Computed values

We ran MS1 on rhombohedral CaZnC₂O₆ (space group R-3, No. 148) and found that its hole mass (harmonic mean over directions) is 2.345 m_e.